Simulation summary

[r2SCAN+DMFT at 600 K with a fixed double counting, paramagnetic] cubic Ti₆TlSb (#200): Eg (DMFT, paramagnetic) = 0.0 eV, DMFT mass enhancement = 1.32, DMFT Sommerfeld coefficient per mole of formula units = 37.7 mJ/(mol K²), largest instantaneous local magnetic moment along one axis from DMFT = 1.65 Bohr magnetons, largest long-lived local moment along one axis in paramagnetic DMFT = 0.28 Bohr magnetons